Calculated properties

Compound, Space group, System, Theory, Remark, Result
orthorhombic VRuFePt, "Pmmm, orthorhombic", "neutral vanadium-on-Fe antisite defect, pure-element reservoirs, 32-atom supercell", PBEsol, doubtful, energy of formation -0.33 eV
Hf3MoFe8, Cm, "neutral Hf vacancy (next to 12 Fe, 1 Hf and 3 Mo), 36-atom cell, from the pure elements", PBEsol, -, energy of formation 3.47 eV
PtPd8Sn2, -, "(001) film, about 12 Å thick (on the ordered crystal's own axes), with Au for the outermost Pd", AM05, doubtful, electronic density of states near the Fermi level (within about 0.2 eV) 0.571 states/eV per atom
Sn2Ge3Si3, P3m1, "Al substituting for Ge (next to 3 Si and 1 Sn), under -1.5% of biaxial strain in the (0001) plane (on the ordered crystal's own axes), 16.7% Al", PBEsol, -, calculated occupied-unoccupied gap 0.000 eV